Simulation summary

Si–Si bond rupture in aqueous medium with OH⁻ as the etching species (silicon represented by the cluster Si(OH)3–SiH(SiH3)2), extra explicit waters: 3, etchant: 1 M, mechanism: associative | ωB97M-V/SMD//B3LYP-D4 (remark: this method missed its lab check; the change with temperature is unreliable) | Gibbs free energy barrier at 80 °C (largest rise from the reactants or any preceding minimum): 51.6 kJ/mol | log10 k (Eyring, per bond, k in s⁻¹, 80 °C, 1 M etchant): 5.2
the aqueous cleavage of the Si-P bond of SiH2(OH)-PH2 (a cluster model of phosphorus-doped silicon) by HF with H3O⁺, 3 further explicit waters, etchant at 1 mol/L, its parts already together, associative path | ωB97M-V/SMD//B3LYP-D4 (remark: this method missed its lab check; the change with temperature is unreliable) | Gibbs free energy barrier at 80 °C (largest rise from the reactants or any preceding minimum): 62.5 kJ/mol | log10 of the Eyring rate constant per bond (s⁻¹) at 80 °C and 1 M preassociated etchant: 3.6